Computed values

V_Ga near the interface of pseudomorphic In0.5Ga0.5As on InP(001), interface 1, 8.1 Å into In0.5Ga0.5As, 4×As coordination | r2SCAN meta-GGA (remark: one site in one model; the defect moves or rebonds away from this site; a broken-symmetry spin state; the same calculation in HSE06 missed its lab check) | effective electron correlation energy, U_eff, of the defect in charge state -1: -0.14 eV
interstitial H near the interface of Al2O3 on 4H-SiC(0001), 2.4 Å into the amorphous Al2O3 from interface 2, the C face, (000-1), of 4H-SiC against Al2O3, bonded to 1 O at charge +1, bonded to 2 Al at charge -1 | HSE06 hybrid DFT (remark: one site in one model; the H stays a proton, with its electrons on the stack's own atoms; its depth differs with its charge; this method missed its lab check) | effective electron correlation energy, U_eff, of the defect in charge state 0: -4.22 eV
O-site N in amorphous Ga-Zn mixed oxide ([Ga]:[Zn] = 2:1), at an O site with original bond lengths of 1.82 and 1.95 Å (Ga–O) and 1.98 Å (Zn–O) | DD-PBE0 (remark: a learned potential made the glass; not checked against measurements, and a related check on crystals missed; a single hole may be bound too weakly; one site in one model) | effective electron correlation energy (U): 0.27 eV
oxygen at an interstitial site near the junction of monoclinic-phase HfO2(001) and amorphous SiO2, 0.3 Å into the monoclinic HfO2 from interface 2, bonded to 2 Si at charge +2, bonded to 2 Si at charge -2 | HSE06 hybrid DFT (remark: one site in one model; the defect moves or rebonds away from this site; this method missed its lab check) | effective electron correlation energy, U_eff, of the defect in charge state -1: -0.64 eV
N on O's site near the interface of amorphous HfO2 on amorphous In3GaZn2O8, 6.4 Å into the amorphous In3GaZn2O8 from interface 1, at a site bonded to 1 Ga + 2 In + 1 Zn | r2SCAN meta-GGA (remark: one site in one model; includes a wider rearrangement of the stack; the same calculation in HSE06 missed its lab check) | effective electron correlation energy, U_eff, of the defect in charge state +2: 1.10 eV | effective electron correlation energy, U_eff, of the defect in charge state +1: -1.09 eV | effective electron correlation energy, U_eff, of the defect in charge state 0: 0.57 eV
Al vacancy near the pseudomorphic Al0.5Ga0.5N/GaN(0001) interface, Al0.5Ga0.5N side, 1.6 Å from interface 1, adjacent GaN (0001) with Ga polarity, 4 N bonded site | r2SCAN meta-GGA (remark: one site in one model; the same calculation in HSE06 missed its lab check) | effective electron correlation energy, U_eff, of the defect in charge state -1: 0.41 eV | effective electron correlation energy, U_eff, of the defect in charge state -2: 0.33 eV
interstitial O near the interface of HfO2 on Ge(001), 1.1 Å into the Ge from interface 1, the upper (001) face of Ge against HfO2, bonded to 2 Ge at charge +2, bonded to 1 Ge + 1 Hf at charge -2 | HISS (remark: one site in one model; includes a wider rearrangement of the stack; not converged with the cell's size; the same calculation in HSE06 missed its lab check) | effective electron correlation energy, U_eff, of the defect in charge state +1: -0.56 eV
a Si vacancy near the interface of nitrided SiO2 on the polar faces of 4H-SiC, 0.6 Å into the 4H-SiC from interface 1, the Si face, (0001), of 4H-SiC against nitrided SiO2, at a site bonded to 3 C + 1 N | r2SCAN meta-GGA (remark: one site in one model; a broken-symmetry spin state; the same calculation in HSE06 missed its lab check) | effective electron correlation energy, U_eff, of the defect in charge state -2: 0.97 eV
interstitial O near the interface of amorphous Al2O3 on amorphous In3GaZn2O8, 5.0 Å into the amorphous Al2O3 from interface 2, bonded to 2 Al + 1 O at charge 0, bonded to 3 Al at charge -2 | HSE06 hybrid DFT (remark: one site in one model; its depth differs with its charge; this method missed its lab check) | effective electron correlation energy, U_eff, of the defect in charge state -1: -1.24 eV
Hf at the Si site near the interface of orthorhombic Hf0.5Zr0.5O2(100) on a-SiO2, 1.2 Å from interface 2 in a-SiO2, coordinated by 4 O | HISS (remark: one site in one model; its rebonding leaves an atom further out short of a bond; involves a charge at which the stack's own anions bond to each other; the same calculation in HSE06 missed its lab check) | effective electron correlation energy, U_eff, of the defect in charge state +1: -0.68 eV
Al2O3/Al0.25Ga0.75N(0001) with N_O near the interface, a-Al2O3 on Ga-face Al0.25Ga0.75N(0001), interface 1, 0.7 Å into the a-Al2O3, 2 Al + 1 Ga neighbours | TASK (remark: one site in one model; the same calculation in HSE06 missed its lab check) | effective electron correlation energy, U_eff, of the defect in charge state +2: 0.35 eV | effective electron correlation energy, U_eff, of the defect in charge state +1: 0.60 eV | effective electron correlation energy, U_eff, of the defect in charge state 0: 1.29 eV
interstitial hydrogen close to the interface of amorphous Al2O3 with the (001) face of In2O3 in the bixbyite structure, 0.9 Å into the bixbyite In2O3 from interface 1, bonded to 1 O at charge +1, bonded to 1 Al + 1 In at charge -1 | TASK (remark: one site in one model; includes a wider rearrangement of the stack; its depth differs with its charge; the same calculation in HSE06 missed its lab check) | effective electron correlation energy, U_eff, of the defect in charge state 0: -3.76 eV